Simulation summary

compound & case & theory & remark & adsorption energy, defined as E(adsorbate/surface) − E(surface) − E(free adsorbate) [eV] \\
\hline
HF adsorbed on fluorinated bixbyite In₂O₃(111) with 3.4 bridging F per nm² & coverage 0.56 per nm², intact & RPBE-D3//r2SCAN+rVV10 & not checked against measurements; partly dissociated, with a bond stretched by over 18%; at best metastable, as a reacted form is lower in r2SCAN+rVV10; a bond of the surface opens & -0.73 \\